Calculated properties

| Formula | Symmetry | Method | Formation energy [eV per atom] | measured |
|---|---|---|---|---|
| V6Au6Al2C3 | P-3m1, no. 164 | DFT (r2SCAN) | -0.39 | - |
| alpha-GeTe | R3m | r2SCAN+D4 | -0.04 | formation enthalpy = -0.169 eV/atom (298 K) |
| Li3TaTe4 | P-43m | r2SCAN+rVV10 | -0.74 | - |
| Ni2RuZnGa2 | Amm2 | DFT (r2SCAN) | -0.35 | - |
| TaCoGe | F-43m, no. 216 | r2SCAN+rVV10 | -0.48 | - |
| MoRe2Se4 | P-1, no. 2 | r2SCAN+rVV10 | -0.55 | - |
| Pt2CuZn | I4/mmm | DFT (r2SCAN) | -0.42 | - |
| Au3P2 | R-3m | DFT (r2SCAN) | -0.13 | - |
| L12 TbAl3 | - | DFT (r2SCAN) | -0.45 | - |
| B2 NiBe | - | DFT (PBE) | -0.47 | - |
| SrZnO2 | Pnma, no. 62 | DFT (r2SCAN) | -2.32 | - |
| KLaF4 | P4/mmm, no. 123 | DFT (r2SCAN) | -4.01 | - |